Computed values

| Formula | Symmetry | System | Method | Displacement of S from the ideal lattice site [Å] |
|---|---|---|---|---|
| Al | Fm-3m | interstitial nitrogen paired with off-centre substitutional sulfur on the aluminum site, 108-site supercell, 3.40 Å apart, sharing no host neighbours, N beside 4 Al, S beside 3 Al | r2SCAN meta-GGA | 0.69 |